Computed values

Task: estimate the r2SCAN meta-GGA result for tetragonal Al1 Ta1 Zn2 [P4/mmm, no. 123].
Answer: calculated density 9.44 g/cm^3, formation energy ΔEcp relative to the most competing phases 43 meV/atom, E_coh 3.82 eV per atom and N(EF) 0.20 per eV per atom

Task: estimate the r2SCAN meta-GGA result for the (201̄) facet of monoclinic Bi2 O6 W1 [C2/m, no. 12].
Answer: surface energy σ 0.51 J/m2

Task: estimate the r2SCAN meta-GGA result for Mn3Al [I4/mmm].
Answer: maximum local magnetic moment 3.61 Bohr magnetons, μ_0M_s 0.44 T and magnitude of the spin polarization at the Fermi level 79 %

Q: What does r2SCAN meta-GGA give for the (111) facet of Heusler Cu₂TiIn?
A: The surface energy σ is 1.65 J/m2.

Task: estimate the G₀W₀@r2SCAN result for monoclinic O7 Sb2 Zn2 [C2/c, no. 15].
Answer: min. Eg^dir (G0W0, r2SCAN start) 4.30 eV and energy difference between the lowest direct and fundamental quasiparticle gaps (G₀W₀, r²SCAN starting point) 0.02 eV

Task: estimate the r2SCAN+U result for tetragonal Mo2 O5 [I4̄, no. 82].
Answer: B0 144 GPa

Task: estimate the r2SCAN meta-GGA result for BiInO3 [Pna21].
Answer: shear modulus of elasticity 48 GPa and Young's modulus 126 GPa

Task: estimate the r2SCAN+rVV10 result for SrPtSn [Pnma].
Answer: magnetic moment per atom 0.00 Bohr magnetons per atom

Q: What does GGA-PBEsol give for PbSc3N2 [P63/mmc]?
A: The shear modulus of elasticity is 90 GPa and the Young's modulus is 220 GPa.

Q: What does r2SCAN meta-GGA give for the (101) facet of orthorhombic Hf2 Mg1 N3 [Pnma, no. 62]?
A: The work function is 2.20 eV.

Q: What does anisotropic Eliashberg theory in r2SCAN give for cubic V1 W3 [Fm3̄m, no. 225]?
A: The anisotropic Eliashberg Tc (r2SCAN) is 0.0 K.

Task: estimate the optB86b-vdW result for triclinic Se1 Te1 [P1, no. 1].
Answer: magnetic moment per atom 0.00 Bohr magnetons per atom

Task: estimate the diffusion Monte Carlo on cohesion (with LDA's fixed nodes, against r2SCAN+rVV10) result for monoclinic I4 Na1 Sb1 [P2/c, no. 13].
Answer: DMC correction to E_coh -0.07 eV per atom

Task: estimate the the relaxation of a second structure type (r2SCAN) result for NaCl-type BaPo.
Answer: DFT energy gap shift ΔEg on adopting the sphalerite (B3) structure 0.58 eV and volume change on transformation to the zinc-blende structure 36.4 %

Task: estimate the r2SCAN+rVV10 result for rhombohedral Au2 In3 Li3 [R3m, no. 160].
Answer: calculated density 8.90 g/cm^3, formation energy ΔEcp relative to the most competing phases 7 meV/atom, E_coh 2.99 eV per atom and N(EF) 0.22 per eV per atom

Task: estimate the r2SCAN+U result for orthorhombic Ba1 Cr2 O4 [Pmmn, no. 59].
Answer: theoretical direct band gap 2.86 eV and theoretical band gap with SOC 2.59 eV